{"compound": "Cs2Tl3Cl5", "space_group": "C2/m, No. 12", "method": "DFT-PBEsol", "remark": "doubtful", "reciprocal of the direction-averaged inverse hole effective mass [mₑ]": 1.864}
{"compound": "CdIn2SnO6", "space_group": "R3", "system": "neutral Cd-on-In antisite (site 2 of 2), 30-atom cell", "method": "MVS", "remark": "doubtful: the moment doesn't fit the electron count, so bands are partly filled on this k-mesh", "calculated largest spacing between adjacent energy levels near the Fermi level [eV]": 1.994, "calculated E_gap (HOMO-LUMO) [eV]": 0.000}
{"compound": "gray antimony (Sb)", "system": "substitutional Fe, sublattice concentration 1/32", "method": "BEEF-vdW", "N(E) within ~0.4 eV of EF [states/eV per atom]": 0.371}
{"compound": "TaMo3S4Te4", "space_group": "Pm", "system": "neutral Mo-on-Te antisite (site 2 of 4), 24-atom cell, from the pure elements", "method": "r2SCAN+rVV10", "formation energy [eV]": 3.65}
{"compound": "Cu2ZnSiS3Te", "space_group": "Cm, No. 8", "system": "(010)-oriented surface, 3.8 Å slab", "method": "PET-OMAD-S+D3(BJ) (machine-learned potential)", "γ_surf [J m-2]": 0.81}
{"compound": "RhPt4", "space_group": "R-3m, No. 166", "system": "(0001)-oriented surface, 11.2 Å slab", "method": "SOGGA", "N(E) within ~0.2 eV of EF [states/eV per atom]": 1.912}
{"compound": "In3GaAs2Sb2", "space_group": "C2/m, No. 12", "system": "(100)-oriented surface, 13.4 Å slab", "method": "DFT-PBEsol", "N(E) within ~0.2 eV of EF [states/eV per atom]": 0.349}
{"compound": "Ca2Pd4Ga3Sb", "space_group": "P-4m2", "system": "neutral Ga vacancy (4-fold site), 30-atom cell", "method": "DFT-PBEsol", "N(E) within ~0.4 eV of EF [states/eV per atom]": 0.490}
{"compound": "Mg2Ir2Si", "space_group": "P4/mbm", "method": "DFT (LDA)", "N(E) within ~0.4 eV of EF [states/eV per atom]": 0.432}
{"compound": "In4AlP2Sb3", "space_group": "Imm2, No. 44", "system": "(010)-oriented surface, 8.8 Å slab", "method": "HISS+SOC", "calculated band gap Eg [eV]": 1.21}
{"compound": "PbHfO3", "space_group": "R-3, No. 148", "system": "(11-20)-oriented surface, 11.0 Å slab", "method": "HISS", "electron affinity [eV]": 2.12}
{"compound": "Hf5Zn", "space_group": "P4/mmm", "system": "(110) surface, 6.7 Å film", "method": "MACE-MPA-0 (machine-learned potential)", "γ_surf [J m-2]": 1.67}